DFT (PBEsol) predicts that LiCu3S in P4/nmm has an enthalpy of formation of -0.4 eV atom⁻¹.